DFT results

According to LAK on r²SCAN geometries, an H atom (neighbours Zn at 1.69 Å (which has 4 O); nearest O at 2.30 and 2.34 Å) with the most spin in its sphere at interstitial H (charge 0; as H on metal; nearest metals Zn at 1.7 Å, Zn at 2.6 Å, Ga at 2.9 Å, Ga at 3.2 Å and Zn at 3.3 Å) in amorphous In-Ga-Zn oxide (In:Ga:Zn = 1:2:1) (remark: a learned potential made the glass; the structure isn't a minimum in HSE06; this form is never the stable one in HSE06) has a local s spin magnetization inside the PAW sphere of 0.246 electrons.
At the LAK on r²SCAN geometries level, a Zn atom (neighbours O at 1.93, 1.96, 2.02 and 2.19 Å; nearest metal In at 2.96 Å; 2.16 Å from the defect) at an O vacancy (charge +1; the missing O was bonded to 3 In and 1 Zn; nearest metals In at 2.1 Å, Zn at 2.2 Å, In at 2.2 Å, In at 2.6 Å and Ga at 3.3 Å) in amorphous In-Ga-Zn oxide (In:Ga:Zn = 2:1:1) (remark: a learned potential made the glass; it may ionize in a larger cell; this form is never the stable one in HSE06) shows a local s spin magnetization inside the PAW sphere of 0.008 electrons, an atomic p spin population (PAW sphere) of 0.004 electrons and an atomic d spin population ρd within the PAW radius of 0.004 electrons.
According to LAK on r²SCAN geometries, a Ga atom (neighbours O at 1.82, 1.85, 1.86 and 1.88 Å; nearest metal Ga at 2.85 Å; 4.36 Å from the defect) at an O vacancy (charge +1; the missing O was bonded to 1 In, 1 Ga and 1 Zn; nearest metals Ga at 1.8 Å, In at 2.1 Å, Zn at 2.7 Å, Zn at 3.0 Å and Ga at 3.4 Å) in amorphous form of InGaZnO4 (remark: a learned potential made the glass; this form is never the stable one in HSE06) has a local s spin magnetization inside the PAW sphere of 0.004 electrons, an atomic p spin population (PAW sphere) of 0.004 electrons and an atomic d spin population ρd within the PAW radius of 0.002 electrons.
According to LAK on r²SCAN geometries, a Ga atom (neighbours O at 1.80, 1.84 and 1.86 Å; nearest metal Zn at 2.84 Å; 2.02 Å from the defect) with the most spin in its sphere at an O vacancy (charge +1; the missing O was bonded to 2 Ga and 2 Zn; nearest metals Zn at 1.9 Å, Ga at 2.0 Å, Ga at 2.5 Å, Zn at 2.6 Å and Zn at 3.1 Å) in non-crystalline Ga-Zn oxide of metal composition Ga:Zn = 1:1 (remark: a learned potential made the glass; this form is never the stable one in HSE06) has a local s spin magnetization inside the PAW sphere of 0.042 electrons, an atomic p spin population (PAW sphere) of 0.067 electrons and an atomic d spin population ρd within the PAW radius of 0.016 electrons.
According to DFT-r2SCAN, a Ga atom (neighbours O at 1.83, 1.84, 1.87 and 1.90 Å; nearest metal Zn at 2.96 Å; 2.39 Å from the defect) at interstitial H (charge 0; as H on metal; nearest metals Zn at 1.8 Å, Zn at 1.8 Å, Ga at 2.4 Å, Ga at 2.7 Å and Zn at 3.0 Å) in non-crystalline In–Ga–Zn oxide with [In]:[Ga]:[Zn] = 1:3:6 (remark: a learned potential made the glass; the structure isn't a minimum in HSE06; this form is never the stable one in HSE06) has a local s spin magnetization inside the PAW sphere of -0.002 electrons, an atomic p spin population (PAW sphere) of -0.003 electrons and an atomic d spin population ρd within the PAW radius of 0.000 electrons.
At the HSE06 on r²SCAN geometries level, a Ga atom (neighbours O at 1.81, 1.85, 1.85 and 1.94 Å; H at 2.18 Å; nearest metal Ga at 2.73 Å; 2.18 Å from the defect) at interstitial H (charge 0; as H on metal; nearest metals Ga at 2.2 Å, Ga at 2.9 Å, In at 3.1 Å, Ga at 3.3 Å and Ga at 3.3 Å) in non-crystalline In-Ga oxide of metal composition In:Ga = 1:5 (remark: a learned potential made the glass; the structure isn't a minimum in HSE06; this form is never the stable one in HSE06) shows a local s spin magnetization inside the PAW sphere of -0.006 electrons, an atomic p spin population (PAW sphere) of 0.001 electrons and an atomic d spin population ρd within the PAW radius of 0.013 electrons.
At the HSE06 on r²SCAN geometries level, a Ga atom (neighbours O at 1.81, 1.85 and 1.91 Å; nearest metal Zn at 2.76 Å; 1.59 Å from the defect) with the most spin in its sphere at an O vacancy (charge +1; the missing O was bonded to 2 Ga and 1 Zn; nearest metals Ga at 1.6 Å, Zn at 1.8 Å, Ga at 2.1 Å, Zn at 3.4 Å and Zn at 3.4 Å) in non-crystalline Ga-Zn oxide of metal composition Ga:Zn = 1:5 (remark: a learned potential made the glass; this form is never the stable one in HSE06) shows a local s spin magnetization inside the PAW sphere of 0.093 electrons, an atomic p spin population (PAW sphere) of 0.116 electrons and an atomic d spin population ρd within the PAW radius of 0.009 electrons.
According to HSE06 on r²SCAN geometries, an O atom (neighbours Zn at 1.93 Å (which has 3 O), In at 2.18 Å (5 O), In at 2.22 Å (5 O), In at 2.24 Å (5 O); 2.61 Å from the defect) at an O vacancy (charge +1; the missing O was bonded to 2 In and 2 Zn; nearest metals Zn at 2.0 Å, Zn at 2.0 Å, In at 2.5 Å, In at 2.7 Å and Zn at 2.8 Å) in amorphous In-Ga-Zn oxide (In:Ga:Zn = 5:1:3) (remark: a learned potential made the glass; it may ionize in a larger cell; this form is never the stable one in HSE06) has a local s spin magnetization inside the PAW sphere of 0.006 electrons and an atomic p spin population (PAW sphere) of 0.031 electrons.
At the LAK on r²SCAN geometries level, a Zn atom (neighbours O at 2.00, 2.01, 2.01 and 2.02 Å; nearest metal Zn at 3.09 Å; 4.97 Å from the defect) at an O vacancy (charge +1; the missing O was bonded to 1 Ga and 3 Zn; nearest metals Ga at 1.7 Å, Zn at 1.8 Å, Zn at 2.6 Å, Zn at 2.6 Å and Zn at 3.5 Å) in non-crystalline Ga-Zn oxide of metal composition Ga:Zn = 1:2 (remark: a learned potential made the glass; this form is never the stable one in HSE06) shows a local s spin magnetization inside the PAW sphere of 0.003 electrons, an atomic p spin population (PAW sphere) of 0.003 electrons and an atomic d spin population ρd within the PAW radius of 0.002 electrons.
According to LAK on r²SCAN geometries, an In atom (neighbours O at 2.09, 2.11, 2.30 and 2.37 Å; nearest metal Zn at 3.02 Å; 1.94 Å from the defect) with the most spin in its sphere at an O vacancy holding one H (charge 0; as H on metal; the missing O was bonded to 2 In and 2 Zn; nearest metals In at 1.9 Å, Zn at 2.0 Å, Zn at 2.2 Å, In at 2.7 Å and Zn at 3.5 Å) in non-crystalline In–Ga–Zn oxide with [In]:[Ga]:[Zn] = 1:1:2 (remark: a learned potential made the glass; this form is never the stable one in HSE06) has a local s spin magnetization inside the PAW sphere of 0.196 electrons, an atomic p spin population (PAW sphere) of 0.119 electrons and an atomic d spin population ρd within the PAW radius of -0.007 electrons.
According to HSE06 on r²SCAN geometries, an In atom (neighbours O at 2.03, 2.09, 2.10, 2.15 and 2.24 Å; nearest metal In at 3.21 Å; 5.12 Å from the defect) at an O vacancy (charge +1; the missing O was bonded to 4 In; nearest metals In at 2.0 Å, In at 2.3 Å, In at 2.6 Å, In at 3.4 Å and In at 3.9 Å) in non-crystalline In-Ga oxide of metal composition In:Ga = 3:1 (remark: a learned potential made the glass; it may ionize in a larger cell; this form is never the stable one in HSE06) has a local s spin magnetization inside the PAW sphere of 0.004 electrons, an atomic p spin population (PAW sphere) of 0.002 electrons and an atomic d spin population ρd within the PAW radius of 0.001 electrons.
At the LAK on r²SCAN geometries level, an In atom (neighbours O at 2.02, 2.08, 2.15, 2.16 and 2.24 Å; nearest metal Ga at 3.35 Å; 3.83 Å from the defect) at an O vacancy (charge +1; the missing O was bonded to 1 In and 2 Ga; nearest metals Ga at 1.5 Å, Ga at 2.1 Å, In at 2.2 Å, Ga at 3.4 Å and Ga at 3.4 Å) in amorphous In-Ga oxide (In:Ga = 1:2) (remark: a learned potential made the glass; this form is never the stable one in HSE06) shows a local s spin magnetization inside the PAW sphere of -0.001 electrons, an atomic p spin population (PAW sphere) of -0.001 electrons and an atomic d spin population ρd within the PAW radius of 0.000 electrons.
According to DFT-r2SCAN, a Ga atom (neighbours O at 1.80, 1.85 and 1.86 Å; nearest metal In at 2.95 Å; 1.65 Å from the defect) with the most spin in its sphere at an O vacancy (charge +1; the missing O was bonded to 2 In and 1 Ga; nearest metals Ga at 1.7 Å, In at 1.9 Å, In at 2.7 Å, Ga at 3.1 Å and Ga at 3.2 Å) in non-crystalline In-Ga oxide of metal composition In:Ga = 1:1 (remark: a learned potential made the glass; this form is never the stable one in HSE06) has a local s spin magnetization inside the PAW sphere of 0.069 electrons, an atomic p spin population (PAW sphere) of 0.093 electrons and an atomic d spin population ρd within the PAW radius of 0.010 electrons.
According to HSE06 on r²SCAN geometries, an In atom (neighbours O at 2.06, 2.08, 2.15, 2.18 and 2.40 Å; nearest metal Zn at 3.03 Å; 3.04 Å from the defect) at interstitial H (charge 0; as H on metal; nearest metals Zn at 2.2 Å, In at 2.5 Å, In at 2.6 Å, In at 2.9 Å and Zn at 3.0 Å) in amorphous In-Zn oxide (In:Zn = 1:2) (remark: a learned potential made the glass; the structure isn't a minimum in HSE06; this form is never the stable one in HSE06) has a local s spin magnetization inside the PAW sphere of -0.001 electrons, an atomic p spin population (PAW sphere) of -0.001 electrons and an atomic d spin population ρd within the PAW radius of 0.000 electrons.
At the HSE06 on r²SCAN geometries level, an In atom (neighbours O at 2.04, 2.06, 2.12 and 2.21 Å; H at 1.89 Å; nearest metal Zn at 3.01 Å; 1.89 Å from the defect) at interstitial H (charge 0; as H on metal; nearest metals Zn at 1.7 Å, In at 1.9 Å, In at 3.4 Å, In at 3.5 Å and Zn at 3.6 Å) in non-crystalline In–Ga–Zn oxide with [In]:[Ga]:[Zn] = 3:1:1 (remark: a learned potential made the glass; the structure isn't a minimum in HSE06; this form is never the stable one in HSE06) shows a local s spin magnetization inside the PAW sphere of -0.004 electrons, an atomic p spin population (PAW sphere) of 0.012 electrons and an atomic d spin population ρd within the PAW radius of 0.018 electrons.
According to DFT-r2SCAN, an In atom (neighbours O at 2.07, 2.14, 2.15 and 2.22 Å; nearest metal Ga at 3.05 Å; 2.13 Å from the defect) with the most spin in its sphere at an O vacancy (charge +1; the missing O was bonded to 4 In; nearest metals In at 2.1 Å, In at 2.2 Å, In at 2.4 Å, In at 2.5 Å and Ga at 3.4 Å) in non-crystalline In-Ga oxide of metal composition In:Ga = 2:1 (remark: a learned potential made the glass; it may ionize in a larger cell; this form is never the stable one in HSE06) has a local s spin magnetization inside the PAW sphere of 0.048 electrons, an atomic p spin population (PAW sphere) of 0.029 electrons and an atomic d spin population ρd within the PAW radius of 0.006 electrons.